[r2SCAN+rVV10 with dielectric-dependent hybrid r2SCAN band edges] AgAlSe2(101)/AgInS2(101) stack (remark: not checked against measurements): valence band offset (AgAlSe2 relative to AgInS2) = -0.01 eV, conduction band offset (AgAlSe2 relative to AgInS2) = 1.01 eV
[DFT (r2SCAN)] PtSi(110)//Si0.5Ge0.5(111) interface, N on Ge/Si site, 1.25×10¹⁴ cm⁻² (remark: another sort of site lies lower; the Fermi level reaches a band edge; an idealized interface; this method failed its lab check): change in n-type Schottky barrier height (doped − undoped) = -0.02 eV
[hybrid DFT (HSE06)] Ni as an interstitial at the interface of SiO2 on Si(110), abrupt model, 1.59×10¹⁴ per cm² (remark: an idealized interface; this method failed its lab check): impurity energy at the interface relative to the Si interior = -0.11 eV, dopant-induced potential step at the SiO2/Si interface (positive when SiO2 bands rise relative to Si) = -0.02 eV
[r2SCAN+rVV10] hexagonal La(0001)/LiTaO3(11-20) junction: minimum atom–atom distance between film and substrate = 2.33 Å, interface dipole = -0.92 eV
[r2SCAN+rVV10] NdSe2(100)/cubic CdSe(110) junction: work of separation per unit area = 0.69 J/m2, minimum atom–atom distance between film and substrate = 2.72 Å, interface dipole = -0.09 eV
[r2SCAN+rVV10] ScNbO4(010)/monoclinic HfZrO4(001) [ferroelectric hafnia (100)] junction: work of separation per unit area = 2.81 J/m2, minimum atom–atom distance between film and substrate = 2.13 Å, interface dipole = -0.56 eV
[r2SCAN+rVV10 with dielectric-dependent hybrid r2SCAN band edges] I-42d ZnSnP2(110) on F-43m ZnSe(110) (remark: not checked against measurements): valence band offset (ZnSnP2 relative to ZnSe) = 0.76 eV, conduction band offset (ZnSnP2 relative to ZnSe) = -0.21 eV
[r2SCAN+rVV10 with HSE06 band edges] Cu(111)/HfO2(001) (baddeleyite structure) stack: φBn = 1.74 eV
[r2SCAN+rVV10] TbAs(100)/ZrS3(001) junction (remark: this method failed a lab check: work of separation): work of separation per unit area = 0.46 J/m2
[r2SCAN+rVV10 with HSE06 band edges] La2Hf2O7(110)/SrMg2As2(0001) stack: valence band offset (La2Hf2O7 relative to SrMg2As2) = -3.48 eV, conduction band offset (La2Hf2O7 relative to SrMg2As2) = 0.56 eV
[r2SCAN+rVV10 with HSE06 band edges] P212121 BaGeO3(001) on R-3c AlF3(0001): valence band offset (BaGeO3 relative to AlF3) = 4.06 eV, conduction band offset (BaGeO3 relative to AlF3) = -1.18 eV
[r2SCAN+rVV10] Au(001)/CdF2(111) (fluorite type) stack (remark: this method failed a lab check: a work of adhesion's change between two substrates): interface separation energy = 0.65 J/m2, work of adhesion Wad (at most 2γ_metal) = 0.65 J/m2, Young's contact angle = 122 °
[r2SCAN+rVV10] SiO2(101) [P41212]/single-layer SnS2 junction, which rearranged (remark: an idealized interface; this method failed its lab check): inverse interface capacitance (electronic response only) = 3.2 m²/F, additional equivalent oxide thickness (EOT) with clamped ions = 1.1 Å
[r2SCAN+rVV10] LaCd(110)/RbNdO2(10-14) junction (remark: this method failed a lab check: work of separation): work of separation per unit area = 0.95 J/m2
[hybrid DFT (HSE06)] MoSi2(110)/Si(111) interface with Bi substituted for Si, 1.95×10¹⁴ cm⁻² (remark: a lone dopant may differ; an idealized interface; the same calculation in r2SCAN failed its lab check): change in n-type Schottky barrier height (doped − undoped) = -0.16 eV
[r2SCAN+rVV10 with HSE06 band edges] P63/mmc Hf(10-10) on C2/c LiTa3O8(010) (remark: this method failed a lab check: a barrier's change between two metals on one substrate): φBn = 0.26 eV, φBp = 4.65 eV
[r2SCAN+rVV10] Ru(0001)/MoC(10−10) (tungsten carbide type) stack: interface separation energy = 5.44 J/m2, work of adhesion Wad (at most 2γ_metal) = 5.44 J/m2, Young's contact angle = 47 °, vertical distance across the interface = 1.58 Å
[r2SCAN+rVV10 with HSE06 band edges] cubic GaN(110)/cubic C(110) stack: valence band offset (GaN relative to C) = -0.99 eV, conduction band offset (GaN relative to C) = -3.29 eV [measured: C on GaN: Schottky barrier for holes = 1.68 eV (film, 6.9e+17 carriers per cm³, p-type; CVD monolayer graphene contact annealed at 550 C; thermionic field emission fit, contact resistance vs temperature), Schottky barrier for electrons = 0.73 eV (transferred CVD graphene contact, zero bias, thermionic emission J-V-T)]
[r2SCAN+rVV10 with HSE06 band edges] R-3m Bi3Se4(0001) on P63/mmc WSe2(0001) (remark: this method failed a lab check: a barrier's change between two metals on one substrate): φBn = 1.05 eV, φBp = 0.37 eV
[r2SCAN+rVV10] Cu(001)/La-terminated La2SiO5(010) (X1 oxyorthosilicate type) stack (remark: this method failed a lab check: a work of adhesion's change between two substrates): interface separation energy = 0.90 J/m2, work of adhesion Wad (at most 2γ_metal) = 0.90 J/m2, Young's contact angle = 124 °
[r2SCAN+rVV10] NaCl(100)/BaS(100) junction: work of separation per unit area = 0.29 J/m2, minimum atom–atom distance between film and substrate = 3.02 Å, interface dipole = 0.10 eV
[r2SCAN+rVV10] Au(001)/La2O3(0001) (A-type sesquioxide type) stack: vertical distance across the interface = 2.20 Å
[DFT (r2SCAN)] VRh on 3C-SiC(001): specific interfacial energy = 1.29 J/m2
[r2SCAN+rVV10] Bi2Se3(0001)/Si2N2O(110) junction: work of separation per unit area = 0.48 J/m2, minimum atom–atom distance between film and substrate = 2.48 Å, interface dipole = -1.17 eV
[r2SCAN+rVV10] PtSn2(110)/CoSi2(110) junction: work of separation per unit area = 2.01 J/m2, minimum atom–atom distance between film and substrate = 2.60 Å, V_CPD = -0.45 eV
[r2SCAN+rVV10] CuInSe2(110)/InGaAs2(100) [zincblende (110)] stack (remark: not checked against measurements): valence band offset (CuInSe2 relative to InGaAs2) = 0.08 eV, conduction band offset (CuInSe2 relative to InGaAs2) = -0.14 eV
[r2SCAN+rVV10] SiS2(100)/MgTi2O5(001) junction: work of separation per unit area = 0.18 J/m2, minimum atom–atom distance between film and substrate = 2.80 Å, interface dipole = -0.27 eV
[r2SCAN with hybrid band edges] a-Hf0.6La0.4O1.8/single-layer WSe2 stack (remark: a learned potential made the glass; this method failed its lab check): ΔEc (Hf0.6La0.4O1.8 relative to WSe2) = 2.407 eV, ΔEv (barrier for holes) = 1.665 eV
[r2SCAN with hybrid band edges] a-Ga0.9Si0.1O1.13N0.28/GaN stack (remark: a learned potential made the glass): ΔEv (barrier for holes) = 0.393 eV
[DFT (r2SCAN)] substitutional Sn impurity (Ge or Si site) at the Ge-on-Si(001) interface, 1.69×10¹⁴ cm⁻²: energy difference ΔE for Si-site substitution in bulk-like Si, measured from the main interface site = 0.06 eV, energy for Si-site substitution in the sixth atomic plane of Si with respect to the main interfacial site = 0.06 eV, site energy when replacing a host atom in the third silicon atomic layer, with the main interface site taken as zero = 0.06 eV, E(Si site, 1st atomic layer of Si) − E(main interface site) = 0.02 eV, E(Ge site, 1st atomic layer of Ge) − E(main interface site) = 0.06 eV, dopant energy on the Ge lattice site in the second Ge atomic layer from the interface, relative to the primary interface site = 0.00 eV
[r2SCAN+rVV10 with HSE06 band edges] AlGaN2(100) [wurtzite (11-20)]/AlGaAs2(112) [zincblende (110)] stack: valence band offset (AlGaN2 relative to AlGaAs2) = -1.82 eV, conduction band offset (AlGaN2 relative to AlGaAs2) = 0.81 eV
[r2SCAN+rVV10] Pnma TiSi(110) on Fm-3m AgCl(100): minimum atom–atom distance between film and substrate = 2.16 Å, interface dipole = -0.22 eV